Simulation summary

When WTaHfN5 (Cmc21, no. 36) (temperature: 300) is calculated with Boltzmann equation in PET-MAD, on a structure that the potential relaxed and DFT didn't, the share of the lattice thermal conductivity that is tunnelling between modes at 300 K by the Boltzmann equation in a learned potential is 9.26 %, the share of the heat-carrying phonons' scattering that is by four-phonon collisions at 300 K by the Boltzmann equation in a learned potential is 17.6 %, the free path beyond which half of the heat is carried at 300 K by the Boltzmann equation in a learned potential is 13.0 nm, the lattice thermal conductivity along a at 300 K by the Boltzmann equation in a learned potential is 7.45 W/(m K), the lattice thermal conductivity along b at 300 K by the Boltzmann equation in a learned potential is 2.73 W/(m K) and the lattice thermal conductivity along c at 300 K by the Boltzmann equation in a learned potential is 3.30 W/(m K).
We ran Boltzmann equation in PET-MAD, on a structure that the potential relaxed and DFT didn't on LuMoO4 (P-1) (temperature: 300) and found that its share of the lattice thermal conductivity that is tunnelling between modes at 300 K by the Boltzmann equation in a learned potential is 2.94 %, its share of the heat-carrying phonons' scattering that is by four-phonon collisions at 300 K by the Boltzmann equation in a learned potential is 3.4 %, its free path beyond which half of the heat is carried at 300 K by the Boltzmann equation in a learned potential is 39.1 nm, its lattice thermal conductivity along a at 300 K by the Boltzmann equation in a learned potential is 7.55 W/(m K), its lattice thermal conductivity along b at 300 K by the Boltzmann equation in a learned potential is 7.87 W/(m K) and its lattice thermal conductivity along c at 300 K by the Boltzmann equation in a learned potential is 5.59 W/(m K).
We ran Boltzmann equation in PET-MAD, on a structure that the potential relaxed and DFT didn't on ZnGa2Te4 (I-4) (temperature: 300) and found that its share of the lattice thermal conductivity that is tunnelling between modes at 300 K by the Boltzmann equation in a learned potential is 1.00 %, its share of the heat-carrying phonons' scattering that is by four-phonon collisions at 300 K by the Boltzmann equation in a learned potential is 7.0 %, its free path beyond which half of the heat is carried at 300 K by the Boltzmann equation in a learned potential is 101.5 nm, its lattice thermal conductivity along a at 300 K by the Boltzmann equation in a learned potential is 5.80 W/(m K), its lattice thermal conductivity along b at 300 K by the Boltzmann equation in a learned potential is 5.80 W/(m K) and its lattice thermal conductivity along c at 300 K by the Boltzmann equation in a learned potential is 6.79 W/(m K).
When Ga2CdTe4 (I-4, no. 82) (temperature: 300) is calculated with Boltzmann equation in PET-MAD, on a structure that the potential relaxed and DFT didn't, the share of the lattice thermal conductivity that is tunnelling between modes at 300 K by the Boltzmann equation in a learned potential is 0.98 %, the share of the heat-carrying phonons' scattering that is by four-phonon collisions at 300 K by the Boltzmann equation in a learned potential is 9.6 %, the free path beyond which half of the heat is carried at 300 K by the Boltzmann equation in a learned potential is 89.9 nm, the lattice thermal conductivity along a at 300 K by the Boltzmann equation in a learned potential is 3.41 W/(m K), the lattice thermal conductivity along b at 300 K by the Boltzmann equation in a learned potential is 3.41 W/(m K) and the lattice thermal conductivity along c at 300 K by the Boltzmann equation in a learned potential is 4.13 W/(m K).
When MgO (Fm-3m, no. 225) (temperature: 300) is calculated with Boltzmann equation in PET-OMat, on a structure that the potential relaxed and DFT didn't, the share of the lattice thermal conductivity that is tunnelling between modes at 300 K by the Boltzmann equation in a learned potential is 0.60 %, the share of the heat-carrying phonons' scattering that is by four-phonon collisions at 300 K by the Boltzmann equation in a learned potential is 12.3 %, the free path beyond which half of the heat is carried at 300 K by the Boltzmann equation in a learned potential is 33.2 nm, the lattice thermal conductivity along a at 300 K by the Boltzmann equation in a learned potential is 44.60 W/(m K), the lattice thermal conductivity along b at 300 K by the Boltzmann equation in a learned potential is 44.60 W/(m K) and the lattice thermal conductivity along c at 300 K by the Boltzmann equation in a learned potential is 44.60 W/(m K). In experiments on MgO (Fm-3m), the thermal conductivity is 34.3 W/(m K) (298 K) and the thermal conductivity is 37.7 W/(m K) (cubic, 311 K).
When WY6O12 (R-3, no. 148) (temperature: 300) is calculated with Boltzmann equation in PET-MAD, on a structure that the potential relaxed and DFT didn't, the share of the lattice thermal conductivity that is tunnelling between modes at 300 K by the Boltzmann equation in a learned potential is 13.21 %, the share of the heat-carrying phonons' scattering that is by four-phonon collisions at 300 K by the Boltzmann equation in a learned potential is 6.7 %, the free path beyond which half of the heat is carried at 300 K by the Boltzmann equation in a learned potential is 24.6 nm, the lattice thermal conductivity along a at 300 K by the Boltzmann equation in a learned potential is 3.77 W/(m K), the lattice thermal conductivity along b at 300 K by the Boltzmann equation in a learned potential is 3.77 W/(m K) and the lattice thermal conductivity along c at 300 K by the Boltzmann equation in a learned potential is 5.23 W/(m K).
When Sr7SnB6O18 (R-3, no. 148) (temperature: 300) is calculated with Boltzmann equation in PET-MAD, on a structure that the potential relaxed and DFT didn't, the share of the lattice thermal conductivity that is tunnelling between modes at 300 K by the Boltzmann equation in a learned potential is 36.01 %, the share of the heat-carrying phonons' scattering that is by four-phonon collisions at 300 K by the Boltzmann equation in a learned potential is 12.2 %, the free path beyond which half of the heat is carried at 300 K by the Boltzmann equation in a learned potential is 11.1 nm, the lattice thermal conductivity along a at 300 K by the Boltzmann equation in a learned potential is 1.16 W/(m K), the lattice thermal conductivity along b at 300 K by the Boltzmann equation in a learned potential is 1.16 W/(m K) and the lattice thermal conductivity along c at 300 K by the Boltzmann equation in a learned potential is 1.36 W/(m K).
When HgTe (F-43m, no. 216) (temperature: 300) is calculated with Boltzmann equation in PET-MAD, on a structure that the potential relaxed and DFT didn't, the share of the lattice thermal conductivity that is tunnelling between modes at 300 K by the Boltzmann equation in a learned potential is 5.83 %, the share of the heat-carrying phonons' scattering that is by four-phonon collisions at 300 K by the Boltzmann equation in a learned potential is 67.2 %, the free path beyond which half of the heat is carried at 300 K by the Boltzmann equation in a learned potential is 98.7 nm, the lattice thermal conductivity along a at 300 K by the Boltzmann equation in a learned potential is 1.40 W/(m K), the lattice thermal conductivity along b at 300 K by the Boltzmann equation in a learned potential is 1.40 W/(m K) and the lattice thermal conductivity along c at 300 K by the Boltzmann equation in a learned potential is 1.40 W/(m K). When HgTe (F-43m) is measured, the thermal conductivity is 2 W/(m K) (sphalerite, 300 K) and the thermal conductivity is 2 W/(m K) (298 K, undoped).